Computed values

When rhombohedral intermetallic AgIn (R$\bar{3}$m) is calculated with SCAN, the near-Fermi-level density of states (DOS, window half-width ≈ 0.4 eV) is 0.344 states/eV per atom. We ran GGA-PBE on hexagonal Cu$_{2}$TeSe (P$\bar{6}$m2) (at 6 GPa) and found that its near-Fermi-level density of states (DOS, window half-width ≈ 0.4 eV) is 0.344 states/eV per atom. When trigonal tungsten molybdenum nitride WMoN$_{2}$ (P$\bar{3}$m1) (+3% biaxial strain in the (11-20) plane, other dimensions held) is calculated with GGA-PBE, the near-Fermi-level density of states (DOS, window half-width ≈ 0.4 eV) is 0.523 states/eV per atom, the strain energy per atom is 46.72 meV atom⁻¹ and the half-trace of the in-plane stress tensor (compression negative) is 23.08 GPa. We ran r²SCAN on δ3-MoN (+2.4% biaxial strain in the (0001) plane, other dimensions held) and found that its near-Fermi-level density of states (DOS, window half-width ≈ 0.4 eV) is 0.376 states/eV per atom. When rhombohedral Pb$_{3}$SiS$_{8}$ (R$\bar{3}$m) is calculated with LDA, the near-Fermi-level density of states (DOS, window half-width ≈ 0.4 eV) is 0.315 states/eV per atom. When monoclinic cobalt platinum nickel silicide CoPtNi$_{6}$Si$_{4}$ (Pm) (+0.8% uniaxial strain along [010]) is calculated with vdW-DF-C09, the near-Fermi-level density of states (DOS, window half-width ≈ 0.4 eV) is 0.448 states/eV per atom. We ran revPBE on V2TaMoP4 (#187) and found that its near-Fermi-level density of states (DOS, window half-width ≈ 0.4 eV) is 0.413 states/eV per atom. We ran GGA-PBE on KOs2S6 (Fd-3m) (at 2 GPa) and found that its near-Fermi-level density of states (DOS, window half-width ≈ 0.4 eV) is 0.866 states/eV per atom. We ran PBE+D3(BJ) on trigonal ordered HfS0.5Se0.5Te (#156) (ordered P3m1 structure with 10% unlike-atom pairs) and found that its near-Fermi-level density of states (DOS, window half-width ≈ 0.4 eV) is 0.227 states/eV per atom and its total energy minus that of the P3m1 configuration in which 20% of pairs are unlike is -0.206 meV atom⁻¹. We ran GFN1-xTB (tight binding) on trigonal MoTiSSe$_{3}$ (P3m1) (-1% biaxial strain in the (0001) plane) (remark: doubtful: it relaxed to a cell whose proportions differ from the given one's by over 8%) and found that its near-Fermi-level density of states (DOS, window half-width ≈ 0.4 eV) is 0.460 states/eV per atom, its strain energy per atom is 1.352 meV atom⁻¹ and its half-trace of the in-plane stress tensor (compression negative) is -1.472 GPa. When IrO2 (Pa-3) is calculated with LDA, the near-Fermi-level density of states (DOS, window half-width ≈ 0.4 eV) is 0.600 states/eV per atom, the Hill shear modulus is 161.8 GPa, the isotropic Young's modulus in the Voigt–Reuss–Hill (VRH) scheme is 420.9 GPa, the elastic constant C$_{11}$ is 531.0 GPa, the elastic constant C$_{12}$ is 263.2 GPa and the elastic constant C$_{44}$ is 183.6 GPa. When Ta4RuS8 (P-3m1) (+1.5% biaxial strain in the (0001) plane) is calculated with LDA (VWN), the near-Fermi-level density of states (DOS, window half-width ≈ 0.4 eV) is 0.489 states/eV per atom. We ran GGA-PBEsol on monoclinic chromium tin oxide Cr$_{3}$SnO$_{8}$ (C2/m) (at 6 GPa) and found that its near-Fermi-level density of states (DOS, window half-width ≈ 0.4 eV) is 0.303 states/eV per atom, its spin polarisation of the electronic states near the Fermi level is 98.10 % and its largest local magnetic moment (spin contribution) is 2.025 μ_B. When trigonal As$_{2}$AlB$_{3}$N$_{6}$ (P3m1) is calculated with r2SCAN+D4, the near-Fermi-level density of states (DOS, window half-width ≈ 0.4 eV) is 0.172 states/eV per atom. We ran r²SCAN on trigonal NbSiC$_{2}$ (P3m1) and found that its near-Fermi-level density of states (DOS, window half-width ≈ 0.4 eV) is 0.372 states/eV per atom. When trigonal zirconium tantalum tungsten carbide (ZrTaWC3) (P-3m1) (under uniaxial strain of -1.6% in the [1-100] direction) is calculated with rSCAN, the near-Fermi-level density of states (DOS, window half-width ≈ 0.4 eV) is 0.305 states/eV per atom.